DFT results

At the HSE06 level, a Pd substitutional on Cu (6-fold site) in Ba₂NaAgCu₂O₄ (space group P1̄, No. 2) (1 in every 6 substituted) shows a calculated energy gap between occupied and unoccupied states of 1.605 eV, a total spin magnetic moment of the cell of 1 Bohr magnetons and a maximum site-projected spin moment of 0.579 Bohr magnetons. According to PBEsol, a (112̄0)-oriented surface of Mg₂AsCl (space group R3m, No. 160) (10.9 Å slab) has a mean distance to the closest neighbouring atom of 2.568 Å, a film thickness (nucleus to nucleus) of 8.045 Å and a shortest nearest-neighbor distance of 2.451 Å. At the WC level, a neutral Al-on-Si antisite in SiAl₂ (space group P3̄m1, No. 164) (Al-rich limit, 27-atom supercell) shows a formation enthalpy of -0.11 eV. At the PBE level, TiOHCl (space group Pmm2) shows a DOS within ~0.4 eV of E_F of 0.374 states/eV per atom, a spin polarisation near the Fermi level of 8.59 % and a maximum site-projected spin moment of 1.417 Bohr magnetons. At the PBE level, a P substitutional on Ge (next to 4 Si) in ordered Sn₀.₂₅Si₀.₂₅Ge₀.₅ (space group P3m1, No. 156) (1 in every 16 substituted) shows a lattice constant a of 4.173 Å, a cell parameter along the c axis of 13.59 Å, a ⟨d_NN⟩ (dopant site, 4-fold coordination) of 2.428 Å and a relative change in volume per atom of -0.709 %. At the PBE level, Ca3NP (space group Pm-3m) shows a calculated energy gap of 0.80 eV. According to MACE-MPA-0 (machine-learned potential), TaNbO₅ (space group P1̄, No. 2) has a V/N of 12.6 Å^3/atom. At the r2SCAN level, the (010) surface of monoclinic NaOH (space group P21/m) (5.1 Å film) shows an electron affinity of 1.36 eV. At the r2SCAN level, the (110) surface of Ti4CN3 (space group P4/mmm) (10.6 Å film) shows a calculated energy gap of 0.00 eV. According to PBE, a (110)-oriented surface of B2 MgRh (4.4 Å slab) has a mean distance to the closest neighbouring atom of 2.657 Å, a film thickness (nucleus to nucleus) of 2.867 Å and a shortest nearest-neighbor distance of 2.646 Å. According to r2SCAN, Cd₂ZnS₃ (space group C2, No. 5) has a maximum zone-centre vibrational frequency of the computational cell of 310.1 1/cm. According to PBEsol, a (112̄0)-oriented surface of InN (indium mononitride) (10.7 Å slab) has a calculated energy gap of 0.33 eV. As measured, bulk InN (wurtzite, P63mc) has a band gap of 0.7 eV (298 K, approximate).